Simulation summary

Q: What does LAK on r²SCAN geometries give for an O atom (bonded to 3 Ga; 3.95 Å from the defect) at an O vacancy (charge 0; the missing O was bonded to 3 Ga; nearest metals Ga at 1.4 Å, Ga at 1.7 Å, Ga at 2.3 Å, Ga at 3.0 Å and Ga at 3.6 Å) in Ga2O3 (amorphous) (remark: such values missed their lab check; a learned potential made the glass)?
A: The quadrupole coupling C_Q of ¹⁷O is 5.17 MHz.

Task: estimate the r²SCAN+rVV10//rev-vdW-DF2 result for RhCl3 adsorbed on Si-terminated MnP-type RhSi(011) (axes b < a < c) precovered with 20.2 Rh per nm² (1.58 nm² cell) (remark: the same calculation in rev-vdW-DF2 missed its lab check on clean surfaces; an adsorbed state may be short-lived; it may split as it lands).
Answer: adsorption energy (negative if bound) -6.79 eV

Task: estimate the HSE06 result for a •N≡Ga3 dangling bond with an added F, near the interface of Al2O3 on Al0.25Ga0.75N(0001) (N-face Al0.25Ga0.75N(000-1)/Al2O3, interface no. 2, 1.2 Å on the Al0.25Ga0.75N side) (remark: one site in one model; the site was built around H, so may be tight; a lower structure may be missing; not checked against measurements).
Answer: binding energy (positive if bound) relative to a free F atom (charge 0 before and after) 2.61 eV and binding energy (positive if bound) relative to a free F atom (Fermi level at the VBM of Al0.25Ga0.75N) 2.61 eV

Q: What does HSE06 give for the Li-La pair (Li(i)–La(Hf)) in monoclinic hafnium dioxide (lowest formation energy configuration for each q) (remark: the supercell may bias an open shell's anisotropy; not checked against measurements)?
A: The transition level above the valence band top at a hydrostatic volume change of -1.5% (+2/+1) is 0.258 eV, the transition level above the valence band top at a hydrostatic volume change of +1.5% (+2/+1) is 0.078 eV, the transition level above the valence band top at -2% biaxial strain in the (001) plane (+2/+1) is 0.179 eV, the transition level above the valence band top at +2% biaxial strain in the (001) plane (+2/+1) is 0.180 eV, the transition level above the valence band top at -1% strain under uniaxial stress along [100] (+2/+1) is 0.208 eV and the transition level above the valence band top at +1% strain under uniaxial stress along [100] (+2/+1) is 0.115 eV.

Task: estimate the ωB97X-D3(BJ) result for the transition state for conversion of Ti(CH3O)Cl3 and CH3OH into Ti(CH3O)2Cl2 and HCl by homogeneous vapor-phase protonolysis (singlet PES).
Answer: Ti-Cl distance (breaking bond) 2.82 Å, Ti-Cl Mayer bond order (breaking bond) 0.39, H-O distance (breaking bond) 1.29 Å, H-O Mayer bond order (breaking bond) 0.31, Ti-O distance (forming bond) 1.89 Å and Ti-O Mayer bond order (forming bond) 0.69

Task: estimate the r²SCAN with semicore states result for an O atom (bonded to 3 In and 1 Zn at 2.07 to 2.21 Å) in amorphous InZnO_x (In/Zn = 5/1) (defect-free, melt-quenched sample 6) (remark: such values missed their lab check; a learned potential made the glass).
Answer: quadrupole coupling C_Q of ¹⁷O 2.85 MHz

Task: estimate the RPBE//rev-vdW-DF2 result for the reaction HCl* → Cl* + H* on Si-terminated TaSi2(10-12) precovered with 9.2 Cl per nm² (1.53 nm² surface supercell) (remark: the surface itself rearranges; the layer has a lower arrangement that the search missed; the layer rearranges into a higher form than its reference, and a lower one may exist; may include a further rebuilding of the surface; the layer is metastable).
Answer: activation barrier from the adsorbed reactant 1.96 eV

Task: estimate the harmonic transition-state theory on RPBE//rev-vdW-DF2 result for the reaction Ir(C2H4)2(acac)* → Ir(C2H4)(acac)* + C2H4* on Ir(211) precovered with 2.2 Si per nm² (1.82 nm² cell, acac: acetylacetonate) (remark: only an estimate, as no saddle converged; may be too fast, as any rise to the separated fragments isn't counted).
Answer: log10 of the reaction probability per collision from the gas (300 °C) -5.4